Calculated properties

MnPd8Zn2 (No. 12) by r2SCAN meta-GGA -> electrons per atom (filled shells, Mn 3d) 5.4, band centre from the Fermi level (filled shells, Mn 3d) -3.00 eV, electrons per atom (filled shells, Pd 4d) 9.4, band centre from the Fermi level (filled shells, Pd 4d) -2.58 eV, electrons per atom (filled shells, Zn 3d) 10, band centre from the Fermi level (filled shells, Zn 3d) -7.05 eV
Mg4Sn5 (I4/mmm) by r2SCAN meta-GGA -> electrons per atom (filled shells, Sn 5s) 1.8, band centre from the Fermi level (filled shells, Sn 5s) -6.93 eV, electrons per atom (filled shells, Sn 5p) 3.0, band centre from the Fermi level (filled shells, Sn 5p) -3.10 eV
RaLa3Ni2O8 (No. 38) by r²SCAN+U -> electrons per atom (filled shells, La 5d) 1.2, band centre from the valence band top (filled shells, La 5d) -2.81 eV, electrons per atom (filled shells, La 4f) 0.2, band centre from the valence band top (filled shells, La 4f) -2.00 eV, electrons per atom (filled shells, Ni 3d) 8.1, band centre from the valence band top (filled shells, Ni 3d) -3.48 eV
HfTi5 (No. 189) by r2SCAN meta-GGA -> electrons per atom (filled shells, Hf 5d) 3.3, band centre from the Fermi level (filled shells, Hf 5d) -1.75 eV, electrons per atom (filled shells, Ti 3d) 2.9, band centre from the Fermi level (filled shells, Ti 3d) -1.39 eV
Rb3ScU2S6 (No. 12) by r²SCAN+rVV10 -> electrons per atom (filled shells, S 3p) 4.8, band centre from the Fermi level (filled shells, S 3p) -3.86 eV
La2TiIr4Si3 (No. 115) by r2SCAN meta-GGA -> electrons per atom (filled shells, La 5d) 2.2, band centre from the Fermi level (filled shells, La 5d) -2.91 eV, electrons per atom (filled shells, La 4f) 0.2, band centre from the Fermi level (filled shells, La 4f) -2.26 eV, electrons per atom (filled shells, Ti 3d) 2.8, band centre from the Fermi level (filled shells, Ti 3d) -2.42 eV
CaAl2Si2 (P-3m1) by r2SCAN meta-GGA -> electrons per atom (filled shells, Al 3p) 2.0, band centre from the Fermi level (filled shells, Al 3p) -4.57 eV, electrons per atom (filled shells, Si 3p) 3.5, band centre from the Fermi level (filled shells, Si 3p) -2.74 eV
Ag2HgGeSe2S2 (No. 5) by r²SCAN+rVV10 -> electrons per atom (filled shells, Ge 4p) 2.2, electrons per atom (filled shells, Se 4p) 4.7, band centre from the valence band top (filled shells, Se 4p) -2.84 eV, electrons per atom (filled shells, S 3p) 4.8, band centre from the valence band top (filled shells, S 3p) -3.22 eV
ThCu5In (Pnma) by r2SCAN meta-GGA -> electrons per atom (filled shells, Th 6d) 3.2, band centre from the Fermi level (filled shells, Th 6d) -2.92 eV, electrons per atom (filled shells, Th 5f) 0.6, band centre from the Fermi level (filled shells, Th 5f) -1.91 eV, electrons per atom (filled shells, Cu 3d) 9.7, band centre from the Fermi level (filled shells, Cu 3d) -3.17 eV
YZn4 (No. 63) by r2SCAN meta-GGA -> electrons per atom (filled shells, Y 4d) 2.7, band centre from the Fermi level (filled shells, Y 4d) -1.89 eV, electrons per atom (filled shells, Zn 3d) 10, band centre from the Fermi level (filled shells, Zn 3d) -7.43 eV
Cs2U2PuTe6 (C2/m) by r²SCAN+rVV10 -> electrons per atom (filled shells, Pu 5f) 5.3, band centre from the valence band top (filled shells, Pu 5f) -1.14 eV, electrons per atom (filled shells, Te 5s) 1.7, band centre from the valence band top (filled shells, Te 5s) -10.76 eV, electrons per atom (filled shells, Te 5p) 4.5, band centre from the valence band top (filled shells, Te 5p) -2.28 eV
Li6FeV3(PO4)6 (No. 1) by r²SCAN+U -> electrons per atom (filled shells, O 2p) 5.1, band centre from the valence band top (filled shells, O 2p) -4.53 eV
Sc2Mn4Co3C3 (No. 15) by r2SCAN meta-GGA -> electrons per atom (filled shells, Sc 3d) 1.9, band centre from the Fermi level (filled shells, Sc 3d) -2.77 eV, electrons per atom (filled shells, Mn 3d) 5.7, band centre from the Fermi level (filled shells, Mn 3d) -2.83 eV, electrons per atom (filled shells, Co 3d) 7.7, band centre from the Fermi level (filled shells, Co 3d) -2.69 eV
C24H16FeN10Se2 (No. 2) by r²SCAN+rVV10 -> electrons per atom (filled shells, Fe 3d) 6.5, band centre from the valence band top (filled shells, Fe 3d) -1.18 eV, electrons per atom (filled shells, C 2p) 2.5, band centre from the valence band top (filled shells, C 2p) -6.03 eV, electrons per atom (filled shells, N 2p) 3.1, band centre from the valence band top (filled shells, N 2p) -5.83 eV
K2ThMo3O12 (No. 15) by r2SCAN meta-GGA -> electrons per atom (filled shells, Mo 4d) 3.4, band centre from the valence band top (filled shells, Mo 4d) -4.17 eV, electrons per atom (filled shells, O 2p) 4.7, band centre from the valence band top (filled shells, O 2p) -2.47 eV
KSrBeCl5 (No. 15) by r²SCAN+rVV10 -> electrons per atom (filled shells, K 3p) 6.0, band centre from the valence band top (filled shells, K 3p) -11.13 eV, electrons per atom (filled shells, Cl 3p) 5.6, band centre from the valence band top (filled shells, Cl 3p) -1.08 eV
LiAc2IrO6 (No. 14) by r2SCAN meta-GGA -> electrons per atom (filled shells, O 2p) 4.8, band centre from the Fermi level (filled shells, O 2p) -3.64 eV
Tb(SO4)F·H2O (P21/c) by r2SCAN meta-GGA -> electrons per atom (filled shells, O 2p) 4.9, band centre from the valence band top (filled shells, O 2p) -2.77 eV, electrons per atom (filled shells, F 2p) 5.6, band centre from the valence band top (filled shells, F 2p) -2.18 eV
KLaHgSe3 (No. 63) by r²SCAN+rVV10 -> electrons per atom (filled shells, K 3p) 6.0, band centre from the valence band top (filled shells, K 3p) -13.27 eV, electrons per atom (filled shells, La 5d) 1.8, electrons per atom (filled shells, La 4f) 0.2, band centre from the valence band top (filled shells, La 4f) -0.81 eV, electrons per atom (filled shells, Hg 5d) 9.9
CH8N10 (P-1) by r²SCAN+rVV10 -> electrons per atom (filled shells, C 2p) 1.7, band centre from the valence band top (filled shells, C 2p) -5.93 eV, electrons per atom (filled shells, H 1s) 0.5, band centre from the valence band top (filled shells, H 1s) -6.89 eV, electrons per atom (filled shells, N 2p) 3.5, band centre from the valence band top (filled shells, N 2p) -4.22 eV
Pd6Ag3Ge (No. 11) by r2SCAN meta-GGA -> electrons per atom (filled shells, Ge 4p) 2.6, band centre from the Fermi level (filled shells, Ge 4p) -4.46 eV
RbTlPtF6 (No. 149) by r2SCAN meta-GGA -> electrons per atom (filled shells, Pt 5d) 7.4, band centre from the valence band top (filled shells, Pt 5d) -3.43 eV, electrons per atom (filled shells, F 2p) 5.6, band centre from the valence band top (filled shells, F 2p) -3.65 eV
LaHfAs2 (No. 166) by r2SCAN meta-GGA -> electrons per atom (filled shells, La 5d) 2.1, electrons per atom (filled shells, La 4f) 0.2, band centre from the Fermi level (filled shells, La 4f) -2.03 eV, electrons per atom (filled shells, Hf 5d) 2.8, electrons per atom (filled shells, As 4s) 1.5, band centre from the Fermi level (filled shells, As 4s) -11.23 eV
Hf3Ti2Cu3 (No. 71) by r2SCAN meta-GGA -> electrons per atom (filled shells, Hf 5d) 3.2, band centre from the Fermi level (filled shells, Hf 5d) -2.07 eV, electrons per atom (filled shells, Ti 3d) 2.9, band centre from the Fermi level (filled shells, Ti 3d) -1.34 eV, electrons per atom (filled shells, Cu 3d) 9.6, band centre from the Fermi level (filled shells, Cu 3d) -3.57 eV